Computed values

B2 NiAl in Pm-3m, +1.6% biaxial strain in the (110) plane, other dimensions held by PET-MAD-S 1.6 (machine-learned potential) (remark: without LO-TO splitting) -> top zone-centre optical mode 295 cm⁻¹
Sn₄Mn₄Ho₃ in Immm by DFT (PBE) -> E_f -0.18 eV/atom